r²SCAN predicts that monoclinic AlLi₅Te₄ (110) [P2₁/m, no. 11] has a surface energy σ of 0.27 J/m2. r²SCAN predicts that triclinic Zn₂Ag₁₃ (11̄1) [P1̄, no. 2] has a surface energy σ of 0.95 J/m2. r²SCAN gives triclinic Sc₂SiO₅ (101) [P1̄, no. 2] a surface energy σ of 1.19 J/m2. r²SCAN predicts that hexagonal Zr₂ScN₃ (101̄2) [P6₃mc, no. 186] has a surface energy σ of 2.14 J/m2.